{"formula": "vacancy of S beside a vacancy of S across the layer in free-standing monolayer 2H-WS2", "xc": "HSE", "remark": "not checked against measurements", "E_f^0 referenced to α-sulfur [eV]": 5.94, "zero-charge formation energy in W-rich growth conditions [eV]": 3.20, "zero-charge formation energy in S-rich growth conditions [eV]": 5.94}
{"formula": "free-standing 2H-WSe2 monolayer with Ni at the Se site", "xc": "r2SCAN+rVV10", "remark": "a lower bound, as the guest's own compounds aren't counted; not checked against measurements", "neutral dopant formation energy in W-rich conditions with fcc Ni as the dopant reference [eV]": 2.60, "neutral dopant formation energy in Se-rich conditions with fcc Ni as the dopant reference [eV]": 3.41}
{"formula": "single V atom substituted for S in free-standing monolayer 2H-MoS2", "xc": "rev-vdW-DF2", "remark": "a lower bound, as the guest's own compounds aren't counted; not checked against measurements", "ΔEf, neutral charge state, Mo-rich, V supplied by bcc V [eV]": 2.70, "ΔEf, neutral charge state, S-rich, V supplied by bcc V [eV]": 4.04}
{"formula": "free-standing 2H-MoTe2 monolayer with Te at the Mo site", "xc": "r2SCAN+rVV10", "remark": "not checked against measurements", "formation energy when neutral (from solid Te and bcc Mo) [eV]": 3.95, "zero-charge formation energy in Mo-rich growth conditions [eV]": 4.28, "zero-charge formation energy in Te-rich growth conditions [eV]": 3.29}